At the PBEsol on r2SCAN+rVV10 geometries level, (Y, Al) co-substituted perovskite BaTiO₃ (1 Y on Ba sites and 1 Al on Ti sites per 8 formula units) (Cm structure, one quasi-random supercell, no external stress, pseudo-cubic axes a, b, c from shortest to longest) (remark: this method missed its lab check) shows an optical permittivity along a of 6.00, an optical permittivity along b of 6.00 and an optical permittivity along c of 5.67.
At the DFT (LDA) level, a perovskite superlattice with SrTiO₃ and SrZrO₃ layered parallel to the (110) plane (2/2 superlattice, fully relaxed, space group Pc, pseudocubic axes with a ≤ b) (remark: the same calculation in PBEsol on the r2SCAN+rVV10 structure missed its lab check) shows an optical permittivity along a of 5.30, an optical permittivity along b of 5.30 and an optical permittivity along c of 5.03.
According to DFT (LDA), SrZrO₃ (perovskite, 8 f.u.) with W-for-Zr substitution (×1) and Sr vacancy (×1) (minimum-energy configuration among those sampled, fully optimized, P1 symmetry, a ≤ b ≤ c in pseudocubic notation) (remark: the same calculation in PBEsol on the r2SCAN+rVV10 structure missed its lab check) has an optical permittivity along a of 4.78, an optical permittivity along b of 4.76 and an optical permittivity along c of 4.85.
At the DFT-PBEsol level, perovskite KTaO3 ((110) film at +2% biaxial strain, space group Cmm2, pseudocubic axes a ≤ b) (remark: the same calculation in PBEsol on the r2SCAN+rVV10 structure missed its lab check) shows an optical permittivity along a of 5.39, an optical permittivity along b of 5.39 and an optical permittivity along c of 5.01.
At the DFT-PBEsol level, rock-salt MgO co-substituted on the Mg site by 1 B and 1 Li in 16 formula units (most favorable arrangement found, cell and ions relaxed, space group Cm (No. 8), referred to pseudo-cubic axes a ≤ b ≤ c) (remark: the same calculation in PBEsol on the r2SCAN+rVV10 structure missed its lab check) shows an optical permittivity along a of 3.16, an optical permittivity along b of 3.16 and an optical permittivity along c of 3.18.
According to PBEsol on r2SCAN+rVV10 geometries, a perovskite BaTiO₃ supercell of 8 formula units with 1 Ti replaced by Zn and another 2 by Ta (most favorable arrangement found, cell and ions relaxed, space group Cm (No. 8), referred to pseudo-cubic axes a ≤ b ≤ c) (remark: this method missed its lab check) has an optical permittivity along a of 5.58, an optical permittivity along b of 5.55 and an optical permittivity along c of 5.55.
At the PBEsol on r2SCAN+rVV10 geometries level, a NaCl-type SrO–BaO superlattice with (111) orientation (alternating slabs of 3 and 1 cation planes, no applied stress, R3̄m, pseudocubic basis (a ≤ b ≤ c)) (remark: this method missed its lab check) shows an optical permittivity along a of 4.01, an optical permittivity along b of 4.01 and an optical permittivity along c of 4.01.
At the PBEsol on r2SCAN+rVV10 geometries level, BaZrO₃ perovskite with combined La_Ba and K_Ba substitution (1 and 1 per 8 f.u.) (minimum-energy configuration among those sampled, fully optimized, P4̄m2 symmetry, a ≤ b ≤ c in pseudocubic notation) (remark: this method missed its lab check) shows an optical permittivity along a of 4.92, an optical permittivity along b of 4.92 and an optical permittivity along c of 4.95.
According to DFT (LDA), a perovskite SrZrO₃ supercell of 8 formula units with 1 Zr replaced by Mg and another 2 by Nb (minimum-energy configuration among those sampled, fully optimized, P1̄ symmetry, a ≤ b ≤ c in pseudocubic notation) (remark: the same calculation in PBEsol on the r2SCAN+rVV10 structure missed its lab check) has an optical permittivity along a of 4.75, an optical permittivity along b of 4.72 and an optical permittivity along c of 4.74.
At the PBEsol on r2SCAN+rVV10 geometries level, a perovskite superlattice with SrTiO₃ and CaTiO₃ layered parallel to the (110) plane (period of 2 + 2 cation planes, relaxed to zero stress, P1̄ symmetry, axes a_pc ≤ b_pc) (remark: this method missed its lab check) shows an optical permittivity along a of 6.27, an optical permittivity along b of 6.27 and an optical permittivity along c of 6.19.
At the DFT-PBEsol level, RP-phase Ba₅Hf₄O₁₃ (stress-free I4/mmm structure, axes of the undistorted Ruddlesden-Popper cell, a ≤ b) (remark: the same calculation in PBEsol on the r2SCAN+rVV10 structure missed its lab check; its symmetry isn't settled) shows an optical permittivity along a of 4.61, an optical permittivity along b of 4.61 and an optical permittivity along c of 4.64.
At the DFT-PBEsol level, Ruddlesden-Popper Ba4Ti3O10 ((001) film at +2% biaxial strain, space group Fmm2, the ideal Ruddlesden-Popper cell's axes a ≤ b) (remark: the same calculation in PBEsol on the r2SCAN+rVV10 structure missed its lab check) shows an optical permittivity along a of 5.27, an optical permittivity along b of 5.27 and an optical permittivity along c of 5.53.
At the PBEsol on r2SCAN+rVV10 geometries level, Ruddlesden-Popper Sr5Ti4O13 with 1 Hf for Ti in 2 formula units (stress-free, space group C2, the ideal Ruddlesden-Popper cell's axes a ≤ b) (remark: this method missed its lab check) shows an optical permittivity along a of 5.63, an optical permittivity along b of 5.63 and an optical permittivity along c of 5.47.
At the PBEsol on r2SCAN+rVV10 geometries level, SrZrO₃ perovskite with 2 N on O sites and 1 oxygen vacancy per 8 f.u. (minimum-energy configuration among those sampled, fully optimized, P1 symmetry, a ≤ b ≤ c in pseudocubic notation) (remark: this method missed its lab check) shows an optical permittivity along a of 4.74, an optical permittivity along b of 4.92 and an optical permittivity along c of 5.02.
At the PBEsol on r2SCAN+rVV10 geometries level, anatase TiO₂ co-doped with 1 Bi on Ti and 1 F on O sites per 16 formula units (minimum-energy configuration among those examined, symmetry P1, at zero applied stress, ideal anatase axes ordered a ≤ b) (remark: this method missed its lab check; functionals give different space groups) shows an optical permittivity along a of 6.45, an optical permittivity along b of 6.76 and an optical permittivity along c of 6.21.
According to PBEsol on r2SCAN+rVV10 geometries, (Zn, La) co-substituted perovskite BaZrO₃ (1 Zn on Zr sites and 2 La on Ba sites per 8 formula units) (minimum-energy configuration among those sampled, fully optimized, P1 symmetry, a ≤ b ≤ c in pseudocubic notation) (remark: this method missed its lab check) has an optical permittivity along a of 4.96, an optical permittivity along b of 5.02 and an optical permittivity along c of 5.00.
According to DFT-PBEsol, (La, Sc) co-substituted perovskite BaTiO₃ (4 La on Ba sites and 4 Sc on Ti sites per 8 formula units) (Cc (No. 9), one stress-free SQS cell, pseudocubic setting with a ≤ b ≤ c) (remark: the same calculation in PBEsol on the r2SCAN+rVV10 structure missed its lab check) has an optical permittivity along a of 5.51, an optical permittivity along b of 5.51 and an optical permittivity along c of 5.60.
According to DFT (LDA), (Sr, Zr) co-substituted perovskite BaTiO₃ (2 Sr on Ba sites and 2 Zr on Ti sites per 8 formula units) (Cm structure, one quasi-random supercell, no external stress, pseudo-cubic axes a, b, c from shortest to longest) (remark: the same calculation in PBEsol on the r2SCAN+rVV10 structure missed its lab check; its symmetry isn't settled) has an optical permittivity along a of 5.69, an optical permittivity along b of 5.69 and an optical permittivity along c of 5.39.
According to PBEsol on r2SCAN+rVV10 geometries, Ba-substituted perovskite SrTiO₃ (4 Ba on Sr sites per 8 formula units) (one quasi-random cell, (110) film at 0% biaxial strain, space group Cc, pseudocubic axes a ≤ b) (remark: this method missed its lab check; for one orientation of the dopants) has an optical permittivity along a of 6.09, an optical permittivity along b of 6.09 and an optical permittivity along c of 6.09.
At the PBEsol on r2SCAN+rVV10 geometries level, a cell of 16 CaO formula units in the NaCl structure with 1 Zn substituting for Ca (stress-free I4mm crystal, a ≤ b ≤ c along the pseudocubic cell edges) (remark: this method missed its lab check; functionals give different space groups) shows an optical permittivity along a of 3.95, an optical permittivity along b of 3.95 and an optical permittivity along c of 3.95.
At the DFT (LDA) level, a cell of 16 CaO formula units in the NaCl structure with 4 Be substituting for Ca (single SQS, zero stress, space group P1, pseudocubic axes with a ≤ b ≤ c) (remark: the same calculation in PBEsol on the r2SCAN+rVV10 structure missed its lab check) shows an optical permittivity along a of 3.55, an optical permittivity along b of 3.57 and an optical permittivity along c of 3.54.
According to DFT (LDA), anatase TiO2 with 1 Lu for Ti and 1 Ta for Ti in 16 formula units (lowest arrangement found, stress-free, space group Pm, the ideal anatase cell's axes a ≤ b) (remark: the same calculation in PBEsol on the r2SCAN+rVV10 structure missed its lab check) has an optical permittivity along a of 6.57, an optical permittivity along b of 6.53 and an optical permittivity along c of 5.93.
According to DFT-PBEsol, a perovskite superlattice with BaTiO₃ and BaZrO₃ layered parallel to the (110) plane (2 and 2 cation planes in turn, stress-free, space group Pma2, pseudocubic axes a ≤ b) (remark: the same calculation in PBEsol on the r2SCAN+rVV10 structure missed its lab check) has an optical permittivity along a of 5.51, an optical permittivity along b of 5.51 and an optical permittivity along c of 5.12.
At the PBEsol on r2SCAN+rVV10 geometries level, (Na, Nb) co-substituted perovskite CaTiO₃ (4 Na on Ca sites and 4 Nb on Ti sites per 8 formula units) (single SQS, zero stress, space group P1, pseudocubic axes with a ≤ b ≤ c) (remark: this method missed its lab check) shows an optical permittivity along a of 5.98, an optical permittivity along b of 5.88 and an optical permittivity along c of 5.80.